* orthorhombic Ta2O5 [Cmmm], (010) facet, 13.1 Å film: BLYP surface energy per unit area 0.5 J m-2